Computed values

[hybrid DFT (HSE06)] monoclinic Zn2SnSi2O8 (space group C2/m, monoclinic), neutral V_O center (site 3 of 4), 26-atom cell: computed largest energy gap near the Fermi level = 3.274 eV, computed energy separation between the highest filled and lowest empty states = 3.274 eV
[hybrid DFT (HSE06)] FeIrB, (100)-oriented film, about 8 Å thick (on the ordered crystal's own axes): computed band gap = 0.00 eV
[DFT-PBEsol] tetragonal AgSbH5F (space group I4mm, tetragonal): computed band gap = 0.00 eV
[vdW-DF-cx] monoclinic Sc3Ir2Ga4 (space group C2/m, monoclinic): DOS within ~0.2 eV of EF = 0.497 states/eV per atom
[hybrid DFT (HSE06)] hexagonal hafnium diboride, (10-11) facet, 6.4 Å film (remark: doubtful: it includes the strain energy of another functional's geometry): γ_surf = 3.17 J m⁻²
[DFT-PBEsol] hexagonal Ca2La3Sn3 (space group P63/mcm, hexagonal), neutral H_i center, 32-atom cell, from the pure elements: formation enthalpy = -0.97 eV
[PET-OMat-S (machine-learned potential)] CuAgAl2S2Te2 (space group P1): isotropic shear modulus μ (Hill approximation) = 22.12 GPa, Young's modulus (Voigt–Reuss–Hill average) = 58.60 GPa, maximum zone-centre phonon frequency ω_max of the modelled cell = 398.7 1/cm, mixing energy relative to CuAlSTe and AgAlSTe in the Cc structure = 8.806 meV/atom, Poisson's ratio (Hill) = 0.324, polycrystalline P-wave velocity = 4.288 km s⁻¹
[DFT (r2SCAN)] rhombohedral Ir3Zn2 (space group R-3m, rhombohedral), Au_Zn center, 1 in 14: a = 2.745 Å, c-axis lattice parameter = 32.23 Å, mean dopant–neighbour distance over the 12 closest atoms = 2.737 Å, change in cell volume per atom = 0.819 %
[DFT (r2SCAN)] hexagonal KSrSb (space group P63/mmc, hexagonal): a = 5.831 Å, c-axis lattice parameter = 7.193 Å, calculated density = 3.896 g/cm^3, average nearest-neighbour interatomic distance = 3.443 Å, separation of the closest pair of atoms = 3.366 Å
[DFT-PBEsol] IrCu3 (space group R-3m), (11-20) surface, 5.2 Å film: γ_surf = 2.36 J m⁻²
[PET-OMAD-S (machine-learned potential)] NbW4Mo2 (space group Fmm2), (010) surface, 8.9 Å film: γ_surf = 3.16 J m⁻²
[DFT (r2SCAN)] trigonal Ti3Si5C8 (space group P3m1, trigonal), P_C center (site 2 of 8), 3.12% P: a = 3.184 Å, c-axis lattice parameter = 21.09 Å, mean dopant–neighbour distance over the 4 closest atoms = 2.234 Å, change in cell volume per atom = 1.858 %
[hybrid DFT (HSE06)] Sc3ZrSn2 (space group P-4m2), neutral Zr vacancy, 24-atom cell, from the pure elements (remark: doubtful: it includes the strain energy of another functional's geometry): formation enthalpy = 1.45 eV
[DFT (LDA)] cubic Sr2RuH6 (space group Fm-3m, cubic), (110) facet, 8.0 Å film: computed direct gap Eg,dir = 1.908 eV
[DFT-PBEsol] SrRhF6 (space group R-3m), (11-20) surface, 3.6 Å film: total magnetic moment per atom = 0.12 μB/atom
[r2SCAN+SOC] orthorhombic HfTi2B4 (space group Immm, orthorhombic), Zr_Ti center, 1 in 10: DOS within ~0.4 eV of EF = 0.345 states/eV per atom
[TM] tetragonal BaAgSn (space group P4/nmm, tetragonal), neutral Ag_Sn center, 24-atom cell, from the pure elements (remark: doubtful: it includes the strain energy of another functional's geometry): formation enthalpy = 1.17 eV
[r2SCAN+rVV10] rhombohedral Co3Sn4 (space group R-3m, rhombohedral), (10-11) facet, 10.3 Å film: γ_surf = 1.42 J m⁻²
[DFT-PBEsol] tetragonal IrNi4 (space group I4/m, tetragonal), (100) facet, 8.4 Å film: γ_surf = 2.95 J m⁻²
[PBEsol+DMFT] monoclinic LiCrGe2O6 (space group C2/c, monoclinic), (001) facet, 10.2 Å film: maximum dynamically screened moment of a d shell in the paramagnetic state = 2.927 Bohr magnetons, maximum equal-time d-shell moment = 3.051 Bohr magnetons
[DFT-PBEsol] Rh3InPbS2 (space group R-3m), neutral Pb vacancy, 28-atom cell, from the pure elements: formation enthalpy = 2.70 eV
[DFT (r2SCAN)] tetragonal Ca2Ir4ZnSi3 (space group P-4m2, tetragonal), Al_Si center (4-fold site), 1 in 9: DOS within ~0.4 eV of EF = 0.309 states/eV per atom
[r2SCAN+rVV10] trigonal CoPt2Ni2Si4 (space group P3m1, trigonal): DOS within ~0.2 eV of EF = 0.436 states/eV per atom
[HSE06+D3(BJ)] monoclinic In3Ga3SeTe5 (space group Cm, monoclinic), Hg_Ga center (site 2 of 3), 1 in 9: computed largest energy gap near the Fermi level = 0.761 eV, computed energy separation between the highest filled and lowest empty states = 0.000 eV
[BEEF-vdW] hexagonal V3GaC2 (space group P63/mmc, hexagonal), neutral Vac_V center (6-fold site), 48-atom cell, from the pure elements (remark: doubtful: it includes the strain energy of another functional's geometry): formation enthalpy = 4.79 eV
[MACE-MPA-0 (machine-learned potential)] rhombohedral InSbO3 (space group R3m, rhombohedral): volume = 16.6 Å3/atom
[r2SCAN+rVV10] tetragonal Fe5CoNi4 (space group P4/mmm, tetragonal), (110) facet, 3.5 Å film: vacuum work function = 4.59 eV
[DFT (r2SCAN)] orthorhombic Ga5PSb4 (space group Imm2, orthorhombic), (010) facet, 10.6 Å film: electron affinity = 4.05 eV
[PET-OMat-S (machine-learned potential)] monoclinic Mg2Co3CuO6 (space group Pm, monoclinic) (remark: not the ground state): isotropic shear modulus μ (Hill approximation) = 69.80 GPa, Young's modulus (Voigt–Reuss–Hill average) = 179.2 GPa, maximum zone-centre phonon frequency ω_max of the modelled cell = 533.0 1/cm, Poisson's ratio (Hill) = 0.283, polycrystalline P-wave velocity = 6.535 km s⁻¹, aggregate shear-wave velocity VS = 3.593 km s⁻¹
[hybrid DFT (HSE06)] A15 V3Ir (space group Pm-3n), Pt substituting for Ir, 12.5% Pt: DOS within ~0.4 eV of EF = 0.464 states/eV per atom
[SOGGA] monoclinic SrV3O8 (space group C2/m, monoclinic), (110) facet, 14.0 Å film: maximum local spin moment = 0.828 Bohr magnetons
[r2SCAN-L] Ta5S8 (space group C2/m) (remark: doubtful: it includes the strain energy of another functional's geometry): formation energy from the elements = -1.16 eV per atom